Crystal; Space group; System; Method; Remark; Result
FePtPdNi; Pmmm; -; PET-OMat-S (machine-learned potential); -; compression modulus 141 GPa
YScSi2O7; C2; +3.6% biaxial strain in the (001) plane, other dimensions held; HSE03; -; calculated direct band gap 6.037 eV
Pd5In3; Pbam; +0.5% biaxial strain in the (010) plane; DFT (PBE); -; "largest Pd–ligand distance in the first coordination shell 3.399 Å; out-of-plane strain normal to (010) -0.485 %"
antifluorite diberyllium carbide; -; +3% uniaxial strain along [110]; CHGNet 0.3.0 (machine-learned potential); -; "E(ε) − E(0) 1.272 meV atom⁻¹; axial stress under uniaxial loading (tensile positive) 2.616 GPa"
NbW2MoS8; Imm2; -; PBE+D3(BJ); -; largest W–ligand distance in the first coordination shell 2.414 Å
W7Co; C2/m; -; r²SCAN+rVV10; not the ground state; "DOS within ~0.2 eV of EF 0.462 states/eV per atom; spin polarization ratio near the Fermi energy -5.34 %; maximum local spin moment 1.900 μ_B"
FeAu2Ni; P4/mmm; -; EAM (force field); not the ground state; lowest Γ-point phonon frequency excluding acoustic modes (imaginary reported as negative) 86.75 cm-1
Cu2V3NbO8; R-3m; -; r2SCAN meta-GGA; -; net magnetic moment μ 0.00 μB per atom
OsNi2Si; Fm-3m; -; DFT (PBE); -; "DOS within ~0.2 eV of EF 1.042 states/eV per atom; average band velocity magnitude at EF 2.089 10⁵ m/s"
Zr2VCN2; P3m1; -; DFT (PBE); -; calculated Eg 0.00 eV
ordered Zr0.5Hf0.5O2; I-4m2; +1.5% biaxial strain in the (001) plane; DFT (PBEsol); -; "E(ε) − E(0) 5.324 meV atom⁻¹; ⟨σ∥⟩ (tension positive) 4.190 GPa"
WGeSi; Cmmm; -2.4% biaxial strain in the (001) plane; r2SCAN meta-GGA; -; DOS within ~0.2 eV of EF 0.104 states/eV per atom
AlPN2; -; sheet, +1.6% biaxial strain in its plane; PBE+D4; -; "E(ε) − E(0) 8.718 meV atom⁻¹; average in-plane stress (tensile positive) 4.724 N/m"
LiMgF2; P4/mmm; at 10 GPa; DFT (PBEsol); -; compression modulus 88 GPa
ZrVS4; Pc; spins ferromagnetic; r2SCAN meta-GGA; -; maximum local spin moment 1.316 μ_B
ordered Ti0.5Zr0.5SSe; P3m1; -; DFT-LDA; doubtful: it includes the strain energy of another functional's geometry; E_f -1.40 eV per atom
Ba4ZrTiSn2O12; I4/mmm; -; DFT (PBEsol); -; "unit-cell parameter a 5.818 Å; c-axis length 16.39 Å; mass density 6.690 g/cm³; average nearest-neighbour interatomic distance 2.201 Å; minimum distance from Ti to its nearest neighbors 1.981 Å; largest Ti–ligand distance in the first coordination shell 1.996 Å"
β-YDS; -; -1.5% biaxial strain in the (001) plane; DFT (PBEsol); -; calculated Eg 4.99 eV
Sr2ZrRuO6; I4/m; -; vdW-DF; -; E_f -2.85 eV per atom
GeSi2N4; Imma; +0.8% biaxial strain in the (001) plane; DFT (PBEsol); -; "hole effective mass (harmonic mean over directions) 0.675 m_0; E(ε) − E(0) 1.749 meV atom⁻¹; ⟨σ∥⟩ (tension positive) 4.101 GPa"
Ni3In2Bi2; C2/m; -2.4% biaxial strain in the (010) plane; DFT (PBE); -; DOS within ~0.2 eV of EF 0.503 states/eV per atom
ZrTiSi2; Pmc21; -; r2SCAN meta-GGA; -; volume 16.3 Å3/atom
Li5SbO; F-43m; on the lattice of Li5BiO; PBE+D3(BJ); -; conduction-band effective mass 0.10 m_0
ScLuAl2O6; I-42m; -; DFT (PBEsol); -; hole effective mass (harmonic mean over directions) 1.113 m_0